Computed values

According to PBEsol + Boltzmann transport, fcc Ir(100) with a single N adatom per supercell (118 Å² surface supercell) (remark: the same calculation in r2SCAN missed its lab check) has a diffuseness 1 - p of electron scattering (share of drift momentum lost, 0 if specular) of 0.440, an added resistivity times thickness per surface of a thick film of 3.23 μΩ cm nm, a diffuse-scattering cross-section per defect of 21.0 Å² and a rise in resistivity times thickness over the clean surface's, scaled to one defect per nm² of 1.54 μΩ cm nm.